Computed values

## amorphous In-Ga-Zn-O (In:Ga:Zn = 2:3:1), Ga atom (bonded to 5 O at 1.85 to 2.09 Å), pristine, quenched model 7
r²SCAN results
remark: such values missed their lab check; a learned potential made the glass
NQCC C_Q for Ga-71: -22.0 MHz
EFG asymmetry parameter η: 0.54

## a-Ga-Zn-O (cation ratio Ga:Zn = 2:1), Ga atom (neighbours O at 1.83, 1.85, 1.87 and 1.88 Å; nearest metal Ga at 2.87 Å; 3.97 Å from the defect) at interstitial H (charge +1; as a hydroxyl; nearest metals Ga at 2.3 Å, Ga at 2.4 Å, Ga at 2.6 Å, Zn at 2.6 Å and Zn at 3.0 Å)
LAK on r2SCAN geometries results
remark: such values missed their lab check; a learned potential made the glass
NQCC C_Q for Ga-71: -6.6 MHz
EFG asymmetry parameter η: 0.34